DFT results

Q: What does r2SCAN+rVV10 give for the cubic TiW(110) [bcc (110)]/rhombohedral KErTe2(10-14) interface?
A: The minimum distance across the interface d_min is 2.80 Å and the interface dipole is 1.58 eV.

Task: estimate the r2SCAN+rVV10 result for the tetragonal YSi2(001)/tetragonal CdZnTe2(001) [zincblende (100)] interface (remark: this method failed a lab check: work of separation).
Answer: interfacial work of separation 0.57 J m⁻²

Q: What does r2SCAN+rVV10 give for the tetragonal WSi2(001)/tetragonal NbO2(101) interface (remark: this method failed a lab check: work of separation)?
A: The interfacial work of separation is 2.18 J m⁻².

Q: What does r2SCAN+rVV10 with HSE06 band edges give for SiO2(110) (rutile type) with a Pd(111) overlayer?
A: The Schottky barrier height for electrons is 3.78 eV.
Experimentally, Pd on SiO2 (amorphous) has a Schottky barrier for electrons of 4.2 eV (film).

Q: What does r2SCAN meta-GGA give for a film of crystalline CdTi on amorphous Al2O3 (remark: a learned potential made the glass)?
A: The separated-electrode WF is 3.909 eV and the unrelaxed interfacial separation energy per unit area is 2.405 J m⁻².

Task: estimate the r2SCAN+rVV10 result for monolayer Sb2Te3 on Nb(110) (remark: the sheet didn't stay whole).
Answer: unrelaxed separation energy per unit area 4.023 J m⁻², monolayer–substrate separation 2.214 Å, contact work function 4.609 eV and vacuum-level shift ΔE_vac upon sheet adsorption -0.066 eV

Task: estimate the r2SCAN+rVV10 result for the hexagonal YGa2(10-11)/trigonal Si3N4(10-10) interface.
Answer: minimum distance across the interface d_min 1.87 Å and interface dipole -0.26 eV

Task: estimate the r2SCAN meta-GGA result for B segregated at the SiO2/Si(110) interface on the Si site, abrupt interface model (0.8×10¹⁴ atoms/cm²) (remark: a nearly equal site gives another shift; an idealized interface; this method failed its lab check).
Answer: segregation energy from bulk Si -0.05 eV

Q: What does a dielectric-dependent hybrid+SOC give for SrGe0.25Hf0.75O3/AgTaO3 on a (001) PrScO3 substrate?
A: The valence band offset Ev(SrHf0.75Ge0.25O3) − Ev(AgTaO3) is -0.934 eV, the theoretical energy gap of SrGe0.25Hf0.75O3 is 6.444 eV and the theoretical energy gap of AgTaO3 is 3.173 eV.

Task: estimate the r2SCAN+rVV10 result for the hexagonal WB2(0001)/double perovskite Ca3WO6(010) interface (remark: this method failed a lab check: work of separation).
Answer: interfacial work of separation 2.19 J m⁻²

Task: estimate the a dielectric-dependent hybrid+SOC result for PbSnO3/LaScO3 on NdScO3(001) (remark: this method failed a lab check: barrier for electrons).
Answer: conduction band offset Ec(LaScO3) − Ec(PbSnO3) 2.474 eV

Q: What does dielectric-dependent PBE0 give for the amorphous Ba2Nb2O7/GaN heterojunction (remark: a learned potential made the glass)?
A: The theoretical band gap of the dielectric is 5.993 eV.